First-principles data

[DFT-PBEsol] ordered Ga0.4Al0.6 (No. 71): E_f = 0.01 eV atom⁻¹
[LAK] ordered In0.75Ga0.25P (No. 38), C2 order (remark: doubtful: it includes the strain energy of another functional's geometry): E_f = -0.46 eV atom⁻¹
[DFT-PBEsol] Li6In5Al (P3m1) (remark: doubtful: it includes the strain energy of another functional's geometry): E_f = -0.28 eV atom⁻¹
[DFT-r2SCAN] YAl2N3 (No. 63): E_f = -1.26 eV atom⁻¹
[DFT-PBE] NaCoO2 (No. 164): E_f = -1.24 eV atom⁻¹
[PW91] PtCu (No. 221): E_f = -0.11 eV atom⁻¹
[DFT-PBEsol] YSc2GaN4 (No. 12): E_f = -1.46 eV atom⁻¹
[DFT (LDA)] Na2MnO3 (No. 12) (remark: not the ground state): E_f = -2.08 eV atom⁻¹